Simulation summary

- Al4Ni3Li in P4/mmm, #123: r²SCAN volumetric mass density 4.88 g/cm³, decomposition energy ΔE_d (compound minus competing phases) 45 meV atom⁻¹, cohesive energy 4.27 eV/atom, N(E_F) 0.32 per eV per atom
- Au2Be in I4/mmm: r²SCAN volumetric mass density 15.56 g/cm³, decomposition energy ΔE_d (compound minus competing phases) -7 meV atom⁻¹, cohesive energy 3.64 eV/atom, N(E_F) 0.24 per eV per atom
- Ca2TlAsTe4 in P2_1/m, #11: r²SCAN volumetric mass density 5.59 g/cm³, decomposition energy ΔE_d (compound minus competing phases) 33 meV atom⁻¹, cohesive energy 3.28 eV/atom
- Ru2CeP2 in I4/mmm, #139: r²SCAN volumetric mass density 8.31 g/cm³, cohesive energy 5.78 eV/atom, N(E_F) 0.61 per eV per atom
- PdNaCsP2 in Cmcm, #63: r²SCAN+rVV10 volumetric mass density 4.34 g/cm³, cohesive energy 3.31 eV/atom
- KCd(CO3)F in P-6c2: r²SCAN volumetric mass density 3.78 g/cm³, decomposition energy ΔE_d (compound minus competing phases) -23 meV atom⁻¹, cohesive energy 4.64 eV/atom
- CrAgKO4 in P6_3, #173: r²SCAN+rVV10 volumetric mass density 3.77 g/cm³, decomposition energy ΔE_d (compound minus competing phases) 52 meV atom⁻¹, cohesive energy 4.38 eV/atom
- AuSbI3Br in P1: r²SCAN volumetric mass density 5.27 g/cm³, cohesive energy 2.16 eV/atom
- Bi4Li2Na2K in Cm, #8: r²SCAN+rVV10 volumetric mass density 5.79 g/cm³, decomposition energy ΔE_d (compound minus competing phases) 75 meV atom⁻¹, cohesive energy 2.24 eV/atom, N(E_F) 0.19 per eV per atom
- BiCl3 in P6_3, #173: r²SCAN+D4 volumetric mass density 4.90 g/cm³; vs measured: BiCl3 (Pna21): density = 4.75 g/cm³ (given as specific gravity)
- NaYTe2O6 in P2_1/c, #14: r²SCAN volumetric mass density 5.03 g/cm³, decomposition energy ΔE_d (compound minus competing phases) 24 meV atom⁻¹, cohesive energy 4.66 eV/atom
- NbOCl3·H2O in P2_1/m, #11: r²SCAN volumetric mass density 2.54 g/cm³, decomposition energy ΔE_d (compound minus competing phases) -13 meV atom⁻¹, cohesive energy 4.21 eV/atom
- BeSiF6 in Imm2: r²SCAN volumetric mass density 2.77 g/cm³
- NO2BrF4 in C2/m, #12: r²SCAN+D4 volumetric mass density 2.93 g/cm³, decomposition energy ΔE_d (compound minus competing phases) -16 meV atom⁻¹
- GaPdSc in Pnma, #62: r²SCAN volumetric mass density 7.10 g/cm³, decomposition energy ΔE_d (compound minus competing phases) -61 meV atom⁻¹, cohesive energy 4.55 eV/atom, N(E_F) 0.45 per eV per atom
- SnBi2I2 in R-3m, #166: vdW-DF3-opt2 volumetric mass density 6.75 g/cm³, decomposition energy ΔE_d (compound minus competing phases) 47 meV atom⁻¹